First-principles data

## Al(CH3)3F* on Mo(110)
rev-vdW-DF2 results
remark: some starts fell apart, so it may be short-lived
aluminum–fluorine bond length in the adsorbate: 1.79 Å